Simulation summary

| crystal | symmetry | functional | optical dielectric constant (real part, 633 nm) | imaginary relative permittivity (2nk) at 633 nm |
|---|---|---|---|---|
| Ba2AuIn3Al4 | P-4m2 | r2SCAN | -1.0 | 29 |
| Y2RuPdC | P4/mmm | r2SCAN | -2.7 | 10 |
| Mg5Pd10Si16 | F-43m | r2SCAN | 11 | 22 |
| BaYS2 | R-3m | r²SCAN+rVV10 | -0.70 | 0.72 |